Calculated properties

r2SCAN+rVV10 run on a-Si₃N₄ with 4.3 NH₂/nm² and 4.3 NH/nm², reaction N-H* + HfCp2Me2 → N-Hf(C5H5)2Me* + CH4 (HfCp2Me2 = bis(cyclopentadienyl)dimethylhafnium) at a full inhibitor layer of acetic acid (bound by AcOH + NH2* → C2H3O2* + NH3; 4.3 per nm²), less one molecule per cell,, in-plane cell area 1.16 nm² (remark: one patch of a glass that a learned potential made; the slab has a lower form) finished: Bader charge of the reacting N atom at the transition state = -2.13 e, Bader charge of the reacting H atom at the transition state = 0.35 e, Bader charge of the reacting Hf atom at the transition state = 2.20 e, Bader charge of the reacting C atom at the transition state = -0.46 e